DFT results

Task: estimate the r²SCAN+D3(BJ) result for GeMgNP (I212121) (remark: doubtful: it includes the strain energy of another functional's geometry).
Answer: enthalpy of mixing ΔH_mix from the I-42d end members MgGeP2 and MgGeN2 206.4 meV atom⁻¹